Calculated properties

r²SCAN gives the Σ7 (0001) twist grain boundary in hcp Ru a min. Ru-Ru interatomic distance, d_min of 2.48 Å.

r²SCAN gives RuAl [Pm-3m] (under a constant hydrostatic tension of 2 GPa, in tension along [100], other stresses relaxed, stress and strain counted from the hydrostatic state) a min. Ru-Ru distance at max. stress (neighbors defined at zero strain) of 2.86 Å, a longest Ru–Ru bond length at peak stress (bonds as defined in the unstrained crystal) of 3.48 Å, a min. Al-Al distance at max. stress (neighbors defined at zero strain) of 2.86 Å, a longest Al–Al bond length at peak stress (bonds as defined in the unstrained crystal) of 3.48 Å, a smallest ruthenium–aluminum separation at maximum stress between atoms that were neighbours at zero strain of 2.67 Å and a maximum Ru–Al bond length at peak stress (bonds as defined in the unstrained crystal) of 2.67 Å.